First-principles data

Crystal; Symmetry; Case; Functional; Remark; Result; lab value
Mg2PtSn; P4/mmm; -; r²SCAN; doubtful; avg. Fermi velocity vF 8.359 10⁵ m/s; -
B3 beryllium telluride; -; -; HSE06; -; theoretical Eg 2.70 eV; band gap 2.8 eV (zinc blende, 300 K, indirect, optical reflection)
BaSr2MgTe4; P2/m; -; PBEsol; -; enthalpy of formation -1.45 eV atom⁻¹; -
RuCuGa2; P4/mmm; -; HSEsol+SOC; -; theoretical Eg 0.00 eV; -
Ta2W2Ru; C2/m; -; MS-B86bl; -; volume 16.0 A^3/atom; -
YHf2; R-3m; -; r²SCAN; -; volume 25.3 A^3/atom; -
Sc3PdN; I4/mcm; -; PBEsol; -; electronic density of states near the Fermi level (within about 0.2 eV) 1.069 states/eV per atom; -
rubidium tellurite (Rb2TeO3); P321; +0.75% (0001) biaxial strain; HISS; without LO-TO splitting; highest phonon wavenumber at q = 0 (without LO–TO splitting) 824 cm⁻¹; -